Calculated properties

HSE06 predicts that Hf-site W in baddeleyite-type hafnium(IV) oxide (charge -1, spin 3/2, about C1 symmetry, nucleus: Hf with 7 O at 2.05 to 2.26 Å, 3.37 Å from the atom with the most spin) (remark: hardly checked against measurements for such a metal; the isotropic part lacks core polarization) has an A_iso(¹⁷⁷Hf) of 5.12 MHz and an axial part (A∥ − A_iso)/2 of the ¹⁷⁷Hf hyperfine tensor of -0.14 MHz.